Compound & Symmetry & Functional & Result \\
\hline
trigonal WSiC$_{2}$ & #156 & DFT (PBEsol) & formation enthalpy 0.2 eV atom⁻¹ \\
trigonal Ga$_{3}$NP$_{2}$ & #156 & r²SCAN+rVV10 & calculated E$_{gap}$ 0.0 eV \\
tetragonal Au$_{2}$ZnSnS$_{4}$ & #121 & DFT (PBEsol) & cell parameter a 5.536 Å; unit-cell parameter c 11.54 Å; crystallographic density D$_{x}$ 6.636 g cm⁻³; average nearest-neighbor distance 2.390 Å \\
Nb2C & Pnma & vdW-DF-cx & average volume per atom 14 Å³/atom \\